Calculations on an Ir2Co3(110) slab [No. 139] (thickness t = 7.5 Å) with r²SCAN (remark: doubtful) yield a specific surface energy of 2.71 J/m^2.